Crystal; Space group; Case; Functional; Result
orthorhombic Sr23HgSi8O40; Pmm2; -; r²SCAN; "density 5.01 g/cm3; decomposition energy ΔE_d (compound minus competing phases) 25 meV per atom; cohesive energy 5.81 eV atom⁻¹"
hexagonal Zr2CN; P63/mmc; -; r²SCAN; "density 6.70 g/cm3; decomposition energy ΔE_d (compound minus competing phases) 287 meV per atom; cohesive energy 7.19 eV atom⁻¹; Fermi-level density of states 0.35 per eV per atom"
monoclinic Be2GaSi2N5; P21; -; r²SCAN; "density 3.99 g/cm3; decomposition energy ΔE_d (compound minus competing phases) 38 meV per atom; cohesive energy 5.58 eV atom⁻¹"
tetragonal BaPa3N3Te; P4/nmm; treated as non-magnetic; r²SCAN; "density 9.08 g/cm3; cohesive energy 6.26 eV atom⁻¹; Fermi-level density of states 1.075 per eV per atom"
tetragonal Ni5AlSi; P4/mmm; -; r²SCAN; "density 7.22 g/cm3; decomposition energy ΔE_d (compound minus competing phases) 68 meV per atom; cohesive energy 4.91 eV atom⁻¹; Fermi-level density of states 0.65 per eV per atom"
BeAl2SiAs4; I-4; -; r²SCAN; "density 3.89 g/cm3; decomposition energy ΔE_d (compound minus competing phases) 16 meV per atom; cohesive energy 3.83 eV atom⁻¹"
zeta-Ta4C3; R-3m; -; r²SCAN; "density 14.68 g/cm3; cohesive energy 8.52 eV atom⁻¹; Fermi-level density of states 0.20 per eV per atom"
BaCaBe4N4; P4/nbm; -; r²SCAN; "density 3.77 g/cm3; decomposition energy ΔE_d (compound minus competing phases) -3 meV per atom; cohesive energy 5.06 eV atom⁻¹"